Simulation summary

Within r²SCAN, Al7PAs2Sb4 in R3m, #160 (at a pressure of 2 GPa) is found to have a computed bandgap of 0.83 eV.
ordered LaIr2Ge0.5Si1.5 in P-4m2, #115 (biaxially strained by -3.6% in the (001) plane, cell otherwise fixed) was studied in r²SCAN, where its mean nearest-neighbor separation equals 2.540 Å, its shortest Si–neighbor distance in the first coordination shell equals 2.384 Å and its maximum distance from Si to its first-shell neighbors equals 2.443 Å.
Within rev-vdW-DF2, Cd4GeSiO8 in P2/m (+2.4% biaxial strain in the (010) plane, other dimensions held) is found to have a ΔE vs. the undeformed cell of 15.29 meV per atom and an average in-plane normal stress (+ tensile, − compressive) of 8.205 GPa.
Within HSE, NiTaSrAs2 in I-4m2, #119 (remark: doubtful: it includes the strain energy of another functional's geometry) is found to have a formation energy per atom of -0.72 eV/atom.